Computed values

* tetragonal Sc₂SrSiO₆ [P4/nmm]: DFT-r2SCAN heat of formation -3.24 eV per atom
* orthorhombic CrNiAg₂ intermetallic [Pma2]: DFT-r2SCAN heat of formation 0.06 eV per atom
* monoclinic copper tungsten oxide (Cu₃WO₅) [Cm]: r²SCAN+U heat of formation -1.31 eV per atom
* rhombohedral Sb₃Te₇ [R3̄m]: r²SCAN+rVV10 heat of formation -0.05 eV per atom
* ScAs3S6 [P-1]: r²SCAN+rVV10 heat of formation -0.63 eV per atom
* Fe5Co3 [Im-3m]: DFT-r2SCAN heat of formation -0.18 eV per atom
* trigonal lanthanum tin silicide (LaSn₃Si₃) [P3̄]: DFT-r2SCAN heat of formation -0.28 eV per atom
* Mg2Cd3S5 [C2]: r²SCAN+rVV10 heat of formation -1.13 eV per atom
* trigonal zinc zirconium sulfide (Zn₃ZrS₅) [P3m1]: r²SCAN+rVV10 heat of formation -1.23 eV per atom
* orthorhombic SnInSiN₃ [Pmn2₁]: r²SCAN+rVV10 heat of formation -0.43 eV per atom
* tetragonal silver cadmium tin telluride (Ag₂CdSnTe₄) [P4̄2m]: DFT-r2SCAN heat of formation -0.26 eV per atom
* ZnAlN [P63mc]: DFT-r2SCAN heat of formation -0.63 eV per atom
* rhombohedral V₃AlBi intermetallic [R3m]: r²SCAN+rVV10 heat of formation -0.16 eV per atom
* trigonal cobalt molybdenum nitride (Co₃Mo₈N₁₂) [P3̄1m]: DFT-r2SCAN heat of formation -0.47 eV per atom
* monoclinic bismuth rhodium sulfide (BiRh₃S₆) [P2₁/c]: r²SCAN+rVV10 heat of formation -0.56 eV per atom
* orthorhombic barium calcium palladium oxide (BaCaPd₂O₅) [Aem2]: DFT-r2SCAN heat of formation -1.68 eV per atom
* hexagonal tantalum antimonide (Ta₃Sb₄) [P6₃/m]: r²SCAN+rVV10 heat of formation 0.02 eV per atom
* trigonal Ta₂NbCo₉ intermetallic [P3̄m1]: DFT-r2SCAN heat of formation -0.05 eV per atom
* BaFeTe3 [P1]: DFT-r2SCAN heat of formation -0.84 eV per atom
* Fe2SiO4 [I-42d]: DFT-r2SCAN heat of formation -1.99 eV per atom; vs experiment: Fe2SiO4 (Pnma): formation enthalpy -1448 kJ/mol (298 K)
* monoclinic WAgOF₅ [C2/c]: DFT-r2SCAN heat of formation -2.39 eV per atom
* TeS2 [Ama2], no spin: r²SCAN+rVV10 heat of formation 0.07 eV per atom
* hexagonal yttrium oxide (Y₃O₅) [P6₃/mcm]: DFT-r2SCAN heat of formation -3.44 eV per atom
* SrGeO2 [P21]: DFT-r2SCAN heat of formation -2.33 eV per atom
* Zn3TiO5 [Pmn21]: DFT-r2SCAN heat of formation -2.18 eV per atom
* LiSr2FeN2 [P42/mnm]: DFT-r2SCAN heat of formation -0.64 eV per atom
* triclinic barium zinc tungsten telluride (BaZnW₂Te₆) [P1̄]: DFT-r2SCAN heat of formation -0.52 eV per atom
* SrI2Br4 [I41/a]: r²SCAN+rVV10 heat of formation -1.00 eV per atom
* Ni₂SiO₄ olivine: DFT-r2SCAN heat of formation -1.96 eV per atom; vs experiment: formation enthalpy -2.0713 eV/atom (298 K)
* Fe3AlO6 [R3]: DFT-r2SCAN heat of formation -2.06 eV per atom
* trigonal GaZnAsPo [P3m1]: DFT-r2SCAN heat of formation -0.30 eV per atom
* Co11Ni2Ga3 [R-3m]: DFT-r2SCAN heat of formation -0.07 eV per atom